DFT results

Formula  Case  Functional  Remark  Result
intermediate formed when Co(CH<sub>2</sub>CHCH<sub>2</sub>)(CO)<sub>3</sub> undergoes gas-phase ligand exchange with Al(CH<sub>3</sub>)<sub>3</sub> to yield Co(CH<sub>3</sub>)(CO)<sub>3</sub> and Al(CH<sub>2</sub>CHCH<sub>2</sub>)(CH<sub>3</sub>)<sub>2</sub>  singlet, with both the old and the new bonds  PW6B95-D3(BJ)//ωB97X-D3(BJ)  not checked against measurements  298 K enthalpy referenced to the isolated reactants 43.7 kJ mol⁻¹
layered hexagonal ZnO alloyed with Ca (25% of the cation sublattice), flat layers imposed  clamped to the wurtzite phase's (0001) plane at +1% biaxial strain, one quasi-random Zn36Ca12O48 cell  r²SCAN+rVV10  -  mean Bader charge on Zn atoms 1.28 e; mean Bader charge on Ca atoms 1.52 e; mean Bader charge on O atoms -1.34 e